compound, space group, case, theory, calculated bandgap [eV]
(10-10) Al3PdCa2 surface, P63/mmc, d_slab = 14.5 Å, HSE06 hybrid DFT, 0.00
(11-20) PtSrBaSi surface, R3m, d_slab = 8.5 Å, HSE06 hybrid DFT, 0.00
(010) Al5Co6Ge surface, Cmmm, d_slab = 6.0 Å, HSE06 hybrid DFT, 0.00
(010) Au3Pd4 surface, Immm, d_slab = 9.9 Å, DFT (PBEsol), 0.00